Computed values

## reaction MoHCp(CO)3* → MoCp(CO)3* + H* on Mo(110) precovered with 9.1 NH per nm², simulation cell of 1.75 nm² in the surface plane
rev-vdW-DF2 results
remark: this method missed its lab check on clean surfaces' barriers; the layer has a lower arrangement that the search missed; no saddle was found on the path
apparent barrier along the proposed path, referenced to the gas-phase reactant: -4.01 eV
coverage-induced shift of the proposed path's energy maximum (vs. clean surface, gas-phase reference): 1.46 eV